Relaxed structures from a DFT study of Zn on Ga's site next to interstitial Li in GaAs (F-43m)

They can include metastable forms, forms that only their symmetry keeps from distorting, and reference structures, such as a clean host or a free molecule. Many lattices were held, and may come from another functional. Learned potentials proposed many of the starting structures, and made any amorphous part.

A supercell with the defect (32 As, 31 Ga, 1 Li and 1 Zn atoms), relaxed in r2SCAN:
65
Lattice="0 0 -11.3358 11.3362 0 0 0 -11.3362 0" pbc="T T T"
Ga 2.834 -2.832 -11.332
Ga 5.671 -0.008 -11.334
As 1.413 -9.906 -9.922
As 7.1 -9.936 -9.935
As 4.243 -7.071 -9.92
As 9.927 -7.084 -9.93
As 1.418 -4.251 -9.918
As 7.075 -4.239 -9.919
As 4.262 -1.423 -9.917
As 9.923 -1.417 -9.918
Ga 5.697 -8.493 -8.557
Ga 11.335 -8.493 -8.498
Ga 2.846 -5.634 -8.489
Ga 8.529 -5.643 -8.533
Ga 0.004 -2.832 -8.502
Ga 5.644 -2.848 -8.48
Ga 2.803 -0.028 -8.533
Ga 8.506 -0.006 -8.498
As 4.23 -9.93 -7.106
As 9.937 -9.935 -7.088
As 1.415 -7.071 -7.092
As 7.111 -7.057 -7.119
As 4.266 -4.268 -7.07
As 9.917 -4.238 -7.079
As 1.418 -1.423 -7.074
As 7.094 -1.43 -7.086
Ga 8.541 -8.49 -5.702
Li 5.645 -8.426 -5.691
Ga 11.334 -5.659 -5.671
Zn 5.671 -5.644 -5.666
Ga 2.856 -2.848 -5.692
Ga 0.003 -0.009 -5.665
Ga 5.669 -0.038 -5.667
Ga 2.779 -8.492 -5.639
Ga 8.488 -2.844 -5.639
As 9.913 -7.069 -4.251
As 7.074 -4.259 -4.262
As 1.417 -4.239 -4.26
As 9.923 -1.418 -4.252
As 1.401 -9.936 -4.236
As 7.107 -9.928 -4.229
As 4.217 -7.056 -4.225
As 4.25 -1.43 -4.242
Ga 5.634 -8.489 -2.795
Ga 11.327 -8.489 -2.843
Ga 2.803 -5.643 -2.807
Ga 8.489 -5.631 -2.847
Ga 0 -2.833 -2.83
Ga 5.697 -2.845 -2.848
Ga 2.838 -0.006 -2.83
Ga 8.53 -0.02 -2.806
As 4.247 -9.935 -1.399
As 9.923 -9.904 -1.413
As 1.406 -7.084 -1.409
As 7.085 -7.069 -1.423
As 9.922 -4.251 -1.414
As 4.257 -4.238 -1.419
As 1.418 -1.417 -1.413
As 7.084 -1.418 -1.413
Ga -0.001 -11.331 -0.001
Ga 2.836 -8.494 -0.001
Ga 8.494 -8.489 -0.009
Ga 0.001 -5.655 0.001
Ga 5.664 -5.66 -0.002
Ga 8.505 -2.833 0

A supercell with the defect (32 As, 31 Ga, 1 Li and 1 Zn atoms), relaxed in HSE06:
65
Lattice="0 0 -11.3358 11.3362 0 0 0 -11.3362 0" pbc="T T T"
Ga 2.833 -2.834 -11.333
Ga 5.668 -0.008 -11.333
As 1.412 -9.908 -9.923
As 7.098 -9.936 -9.935
As 4.242 -7.074 -9.92
As 9.927 -7.086 -9.93
As 1.415 -4.253 -9.921
As 7.074 -4.24 -9.92
As 4.257 -1.418 -9.918
As 9.921 -1.419 -9.919
Ga 5.7 -8.492 -8.553
Ga 0 -8.497 -8.5
Ga 2.844 -5.637 -8.492
Ga 8.532 -5.642 -8.535
Ga 0.003 -2.834 -8.503
Ga 5.64 -2.846 -8.484
Ga 2.806 -0.021 -8.529
Ga 8.503 -0.009 -8.5
As 4.236 -9.921 -7.1
As 9.936 -9.938 -7.093
As 1.416 -7.074 -7.093
As 7.117 -7.059 -7.121
As 4.259 -4.264 -7.077
As 9.918 -4.239 -7.078
As 1.418 -1.419 -7.079
As 7.091 -1.431 -7.087
Ga 8.544 -8.493 -5.704
Li 5.66 -8.391 -5.676
Ga 11.335 -5.665 -5.671
Zn 5.673 -5.633 -5.663
Ga 2.852 -2.846 -5.695
Ga 0.002 -0.008 -5.668
Ga 5.67 -0.035 -5.666
Ga 2.783 -8.491 -5.636
Ga 8.49 -2.842 -5.639
As 9.913 -7.073 -4.251
As 7.083 -4.251 -4.253
As 1.416 -4.24 -4.262
As 9.924 -1.416 -4.254
As 1.401 -9.936 -4.238
As 7.105 -9.925 -4.231
As 4.215 -7.059 -4.219
As 4.249 -1.431 -4.245
Ga 5.632 -8.493 -2.791
Ga 11.329 -8.493 -2.841
Ga 2.801 -5.642 -2.804
Ga 8.492 -5.636 -2.845
Ga -0.001 -2.835 -2.833
Ga 5.696 -2.842 -2.846
Ga 2.836 -0.009 -2.833
Ga 8.531 -0.019 -2.805
As 4.243 -9.938 -1.4
As 9.925 -9.907 -1.411
As 1.406 -7.087 -1.409
As 7.086 -7.073 -1.422
As 9.922 -4.252 -1.414
As 4.258 -4.239 -1.418
As 1.417 -1.419 -1.416
As 7.082 -1.416 -1.412
Ga 2.836 -8.497 0
Ga 8.495 -8.493 -0.007
Ga 0 -5.66 0
Ga 5.665 -5.665 -0.002
Ga 8.503 -2.835 -0.001
Ga 0 -0.002 0

A supercell with the defect (32 As, 31 Ga, 1 Li and 1 Zn atoms), relaxed in PBEsol:
65
Lattice="0 0 -11.3358 11.3362 0 0 0 -11.3362 0" pbc="T T T"
Ga 2.835 -2.833 -11.333
Ga 5.669 -0.006 -11.334
As 1.411 -9.906 -9.924
As 7.099 -9.934 -9.935
As 4.242 -7.072 -9.918
As 9.927 -7.085 -9.931
As 1.417 -4.251 -9.919
As 7.073 -4.238 -9.919
As 4.263 -1.424 -9.918
As 9.921 -1.418 -9.918
Ga 5.699 -8.491 -8.55
Ga 11.335 -8.494 -8.498
Ga 2.846 -5.633 -8.49
Ga 8.535 -5.638 -8.537
Ga 0.003 -2.833 -8.501
Ga 5.642 -2.849 -8.477
Ga 2.8 -0.03 -8.536
Ga 8.504 -0.006 -8.5
As 4.228 -9.93 -7.108
As 9.935 -9.935 -7.09
As 1.418 -7.072 -7.094
As 7.112 -7.046 -7.119
As 4.273 -4.277 -7.063
As 9.918 -4.238 -7.075
As 1.418 -1.424 -7.073
As 7.093 -1.43 -7.087
Ga 8.536 -8.49 -5.704
Li 5.647 -8.419 -5.689
Zn 5.673 -5.654 -5.663
Ga 11.335 -5.666 -5.67
Ga 2.859 -2.849 -5.694
Ga 0.002 -0.006 -5.667
Ga 5.669 -0.033 -5.667
Ga 2.786 -8.491 -5.638
Ga 8.487 -2.843 -5.637
As 9.909 -7.07 -4.251
As 7.068 -4.263 -4.269
As 1.417 -4.238 -4.263
As 9.923 -1.417 -4.253
As 1.401 -9.934 -4.237
As 7.11 -9.93 -4.225
As 4.217 -7.046 -4.224
As 4.249 -1.43 -4.243
Ga 5.632 -8.49 -2.8
Ga 11.328 -8.489 -2.843
Ga 2.799 -5.638 -2.801
Ga 8.489 -5.629 -2.848
Ga 0 -2.833 -2.832
Ga 5.699 -2.843 -2.849
Ga 2.836 -0.006 -2.832
Ga 8.534 -0.021 -2.802
As 4.245 -9.935 -1.4
As 9.926 -9.903 -1.41
As 1.405 -7.085 -1.408
As 7.085 -7.07 -1.427
As 9.922 -4.251 -1.414
As 4.261 -4.238 -1.418
As 1.418 -1.418 -1.415
As 7.083 -1.417 -1.413
Ga 2.837 -8.495 0
Ga 8.493 -8.489 -0.009
Ga 0.001 -5.656 0.001
Ga 5.666 -5.666 -0.001
Ga 8.504 -2.833 0
Ga 0 0 0

A supercell with the defect (32 As, 31 Ga, 1 Li and 1 Zn atoms), relaxed in RPBE:
65
Lattice="0 0 -11.3358 11.3362 0 0 0 -11.3362 0" pbc="T T T"
Ga 2.835 -2.833 -11.333
Ga 5.669 -0.007 -11.333
As 1.411 -9.905 -9.924
As 7.099 -9.935 -9.935
As 4.241 -7.072 -9.917
As 9.928 -7.086 -9.931
As 1.417 -4.251 -9.919
As 7.072 -4.237 -9.92
As 4.263 -1.424 -9.917
As 9.922 -1.418 -9.918
Ga 5.698 -8.493 -8.55
Ga 11.335 -8.494 -8.498
Ga 2.846 -5.632 -8.49
Ga 8.535 -5.635 -8.538
Ga 0.002 -2.833 -8.501
Ga 5.641 -2.848 -8.476
Ga 2.799 -0.03 -8.537
Ga 8.504 -0.005 -8.5
As 4.228 -9.93 -7.108
As 9.936 -9.936 -7.09
As 1.419 -7.072 -7.094
As 7.114 -7.049 -7.121
As 4.273 -4.277 -7.063
As 9.918 -4.237 -7.074
As 1.419 -1.424 -7.073
As 7.094 -1.429 -7.086
Ga 8.535 -8.491 -5.705
Li 5.648 -8.423 -5.688
Zn 5.673 -5.659 -5.663
Ga 11.334 -5.667 -5.67
Ga 2.86 -2.848 -5.694
Ga 0.002 -0.007 -5.667
Ga 5.669 -0.032 -5.667
Ga 2.786 -8.492 -5.638
Ga 8.487 -2.842 -5.636
As 9.907 -7.071 -4.251
As 7.068 -4.263 -4.267
As 1.416 -4.237 -4.264
As 9.924 -1.417 -4.253
As 1.401 -9.935 -4.237
As 7.11 -9.929 -4.226
As 4.215 -7.049 -4.223
As 4.25 -1.429 -4.242
Ga 5.631 -8.491 -2.801
Ga 11.327 -8.488 -2.845
Ga 2.797 -5.635 -2.801
Ga 8.488 -5.628 -2.847
Ga 0 -2.833 -2.832
Ga 5.7 -2.842 -2.849
Ga 2.836 -0.005 -2.832
Ga 8.535 -0.02 -2.801
As 4.245 -9.936 -1.4
As 9.927 -9.902 -1.409
As 1.405 -7.086 -1.408
As 7.085 -7.071 -1.428
As 9.922 -4.251 -1.414
As 4.262 -4.237 -1.418
As 1.418 -1.418 -1.414
As 7.083 -1.417 -1.413
Ga 2.838 -8.494 -0.001
Ga 8.492 -8.488 -0.009
Ga 0.001 -5.657 0.001
Ga 5.666 -5.667 -0.001
Ga 8.504 -2.833 0
Ga 0 0.001 0
